Task: estimate the DFT (r2SCAN) result for LaMgON (Pmc21).
Answer: nearest-neighbour bond length d(Mg–O) 1.99 Å, nearest-neighbour bond length d(Mg–N) 2.17 Å and nearest-neighbour bond length d(La–O) 2.33 Å